First-principles data

Within PBE+D3(BJ), InGa3Se3S in P3m1 ((0001) in-plane biaxial strain of +2%, no out-of-plane cell relaxation) is found to have an electron effective mass of 0.11 m0.
Ba4Zr3SnO12 in P4/mmm (-2% biaxial strain in the (001) plane) was studied in DFT (PBEsol), where its electron effective mass equals 0.58 m0.